DFT results

cubic Ba2ZrTiO6 (Fm-3m) by r²SCAN -> mass density 6.16 g cm⁻³, decomposition energy ΔEd (compound minus competing phases) 1 meV/atom, E_coh 6.65 eV atom⁻¹
LiAgHgI4 (I-4) by r²SCAN+rVV10 -> mass density 5.44 g cm⁻³, decomposition energy ΔEd (compound minus competing phases) 9 meV/atom, E_coh 2.22 eV atom⁻¹
Y2ScZrSb2 (P-4m2) by r²SCAN -> mass density 6.02 g cm⁻³, E_coh 4.82 eV atom⁻¹
FeSi-type PdAl by r²SCAN+rVV10 -> mass density 7.77 g cm⁻³, decomposition energy ΔEd (compound minus competing phases) -95 meV/atom, E_coh 5.01 eV atom⁻¹, DOS at EF 0.26 per eV per atom; vs measured: PdAl (rhombohedral, R-3): density 7.75 g/cm³ (298 K, X-ray density, X-ray diffraction)
triclinic Li3ReO5 (P-1) by r²SCAN -> mass density 5.39 g cm⁻³, decomposition energy ΔEd (compound minus competing phases) 55 meV/atom, E_coh 4.98 eV atom⁻¹
CoTe2 (C2/m) by r²SCAN+rVV10 -> mass density 8.03 g cm⁻³, decomposition energy ΔEd (compound minus competing phases) 16 meV/atom, E_coh 3.51 eV atom⁻¹, DOS at EF 0.32 per eV per atom; vs measured: CoTe2 (marcasite, Pnnm): density 8 g/cm³ (from X-ray cell), cohesive energy 3.1 eV per atom (atomization enthalpy at 298 K, emf cell)
orthorhombic Na2TlBi (Pmmn) by r²SCAN -> mass density 6.75 g cm⁻³, decomposition energy ΔEd (compound minus competing phases) -31 meV/atom, E_coh 2.01 eV atom⁻¹
monoclinic LiPS4 (C2/m) by r²SCAN+rVV10 -> mass density 1.95 g cm⁻³, decomposition energy ΔEd (compound minus competing phases) 40 meV/atom, E_coh 3.45 eV atom⁻¹
cubic RaBeO2 (Fd-3m) by r²SCAN -> mass density 8.27 g cm⁻³, E_coh 5.26 eV atom⁻¹
La4Si3 (I4/mmm) by r²SCAN -> mass density 4.54 g cm⁻³, decomposition energy ΔEd (compound minus competing phases) 257 meV/atom, E_coh 4.75 eV atom⁻¹, DOS at EF 0.86 per eV per atom
hexagonal Ti5Sn3Se (P63/mcm) by r²SCAN -> mass density 6.77 g cm⁻³, decomposition energy ΔEd (compound minus competing phases) 3 meV/atom, E_coh 4.56 eV atom⁻¹, DOS at EF 0.55 per eV per atom
tetragonal BaHfN2 (P4/nmm) by r²SCAN -> mass density 7.97 g cm⁻³, decomposition energy ΔEd (compound minus competing phases) -115 meV/atom, E_coh 6.07 eV atom⁻¹
orthorhombic RbBiMo2O8 (Pccm) by r²SCAN+rVV10 -> mass density 5.48 g cm⁻³, E_coh 5.26 eV atom⁻¹
tetragonal Mg2In (I4/mmm) by PBEsol -> mass density 4.00 g cm⁻³, DOS at EF 0.37 per eV per atom
tetragonal ScZrN2 (P42/mmc) by r²SCAN -> mass density 5.83 g cm⁻³, decomposition energy ΔEd (compound minus competing phases) -6 meV/atom, E_coh 6.93 eV atom⁻¹, DOS at EF 0.23 per eV per atom
CsNaO (P4/nmm) by r²SCAN -> mass density 4.45 g cm⁻³, decomposition energy ΔEd (compound minus competing phases) 12 meV/atom, E_coh 2.76 eV atom⁻¹
Y2PdPt (Fm-3m) by r²SCAN -> mass density 9.38 g cm⁻³, decomposition energy ΔEd (compound minus competing phases) 47 meV/atom, E_coh 5.61 eV atom⁻¹, DOS at EF 0.54 per eV per atom
Na2SrSnSe4 (Fmm2) by r²SCAN+rVV10 -> mass density 4.54 g cm⁻³, decomposition energy ΔEd (compound minus competing phases) 25 meV/atom, E_coh 3.59 eV atom⁻¹
orthorhombic YIrB2 (Pnma) by r²SCAN -> mass density 10.03 g cm⁻³, decomposition energy ΔEd (compound minus competing phases) -31 meV/atom, E_coh 6.71 eV atom⁻¹, DOS at EF 0.12 per eV per atom
orthorhombic HfAu3 (Pmmn) by r²SCAN -> mass density 17.77 g cm⁻³, decomposition energy ΔEd (compound minus competing phases) -11 meV/atom, E_coh 4.66 eV atom⁻¹, DOS at EF 0.41 per eV per atom
orthorhombic Ba3TiS5 (Pnma) by r²SCAN+rVV10 -> mass density 4.09 g cm⁻³, decomposition energy ΔEd (compound minus competing phases) 10 meV/atom, E_coh 5.21 eV atom⁻¹
monoclinic Sn2TeSe3 (C2/m) by r²SCAN+rVV10 -> mass density 5.95 g cm⁻³, decomposition energy ΔEd (compound minus competing phases) 25 meV/atom, E_coh 3.28 eV atom⁻¹
cubic NaLi2Bi (Fm-3m) by r²SCAN -> mass density 4.85 g cm⁻³, decomposition energy ΔEd (compound minus competing phases) -9 meV/atom, E_coh 2.23 eV atom⁻¹
orthorhombic BaSnH (Cmcm) by r²SCAN+rVV10 -> mass density 5.30 g cm⁻³, decomposition energy ΔEd (compound minus competing phases) 39 meV/atom, E_coh 3.33 eV atom⁻¹, DOS at EF 0.30 per eV per atom
orthorhombic ScAl3N4 (Pmn21) by r²SCAN -> mass density 3.35 g cm⁻³, decomposition energy ΔEd (compound minus competing phases) 111 meV/atom, E_coh 5.91 eV atom⁻¹
tetragonal TlCuBe2Te4 (I-42m) by r²SCAN -> mass density 6.16 g cm⁻³, decomposition energy ΔEd (compound minus competing phases) 59 meV/atom, E_coh 3.10 eV atom⁻¹
trigonal Nb5W (P-3m1) by r²SCAN -> mass density 10.22 g cm⁻³, decomposition energy ΔEd (compound minus competing phases) 4 meV/atom, E_coh 6.70 eV atom⁻¹, DOS at EF 1.12 per eV per atom
LiSbS2 (Fd-3m) by r²SCAN+rVV10 -> mass density 3.97 g cm⁻³, E_coh 3.39 eV atom⁻¹
orthorhombic LuSI (Pmmn) by r²SCAN+rVV10 -> mass density 5.75 g cm⁻³, decomposition energy ΔEd (compound minus competing phases) -18 meV/atom, E_coh 5.04 eV atom⁻¹; vs measured: LuSI (hexagonal): density 5.7 g/cm³ (X-ray density)
hexagonal ThAuSn (P63/mmc) by r²SCAN -> mass density 11.96 g cm⁻³, decomposition energy ΔEd (compound minus competing phases) 65 meV/atom, E_coh 4.89 eV atom⁻¹, DOS at EF 0.61 per eV per atom
SrPd5 (P6/mmm) by r²SCAN -> mass density 9.24 g cm⁻³, decomposition energy ΔEd (compound minus competing phases) -12 meV/atom, E_coh 4.10 eV atom⁻¹, DOS at EF 0.87 per eV per atom; vs measured: density 9.266 g/cm³ (Cu5Ca type)
Ba2(O2)F2 (C2/m) by r²SCAN -> mass density 5.28 g cm⁻³, decomposition energy ΔEd (compound minus competing phases) 20 meV/atom, E_coh 5.03 eV atom⁻¹